First-principles data

* Sc2SSeTe (P21/m): rVV10 bulk modulus 33 GPa